Computed values

Task: estimate the PBEsol on r2SCAN geometries result for K in solid solution in TaSi2 (P6222) (chemical-potential range limited by precipitation of the pure elements or by vacancies forming spontaneously, without other compounds as competing phases) (remark: the same calculation in r2SCAN missed its lab check).
Answer: equilibrium Ea for Si-vacancy-assisted diffusion from the ground-state site, Ta-rich 2.04 eV and activation energy for Si-vacancy-mediated diffusion at equilibrium under Si-rich conditions, referenced to the most stable site 4.71 eV

Task: estimate the PBEsol on r2SCAN geometries result for Ge in solid solution in RuSi (Pm-3m) (chemical-potential range limited by precipitation of the pure elements or by vacancies forming spontaneously, without other compounds as competing phases) (remark: the same calculation in r2SCAN missed its lab check).
Answer: equilibrium Ea for Si-vacancy-assisted diffusion from the ground-state site, Ru-rich 1.90 eV and activation energy for Si-vacancy-mediated diffusion at equilibrium under Si-rich conditions, referenced to the most stable site 2.82 eV

Q: What does RPBE on r2SCAN geometries give for Ni in solid solution in NbSi2 (P6222) (chemical-potential range limited by precipitation of the pure elements or by vacancies forming spontaneously, without other compounds as competing phases) (remark: the same calculation in r2SCAN missed its lab check)?
A: The equilibrium Ea for Si-vacancy-assisted diffusion from the ground-state site, Nb-rich is 2.22 eV and the activation energy for Si-vacancy-mediated diffusion at equilibrium under Si-rich conditions, referenced to the most stable site is 3.18 eV.

Task: estimate the PBEsol on r2SCAN geometries result for In in solid solution in IrSi (Pnma) (chemical-potential range limited by precipitation of the pure elements or by vacancies forming spontaneously, without other compounds as competing phases) (remark: the same calculation in r2SCAN missed its lab check; this route is in doubt).
Answer: equilibrium Ea for Si-vacancy-assisted diffusion from the ground-state site, Ir-rich 3.36 eV and activation energy for Si-vacancy-mediated diffusion at equilibrium under Si-rich conditions, referenced to the most stable site 6.36 eV

Task: estimate the RPBE on r2SCAN geometries result for Ga in solid solution in TiSi (Pnma) (chemical-potential range limited by precipitation of the pure elements or by vacancies forming spontaneously, without other compounds as competing phases) (remark: the same calculation in r2SCAN missed its lab check).
Answer: equilibrium Ea for Si-vacancy-assisted diffusion from the ground-state site, Ti-rich 3.81 eV and activation energy for Si-vacancy-mediated diffusion at equilibrium under Si-rich conditions, referenced to the most stable site 5.29 eV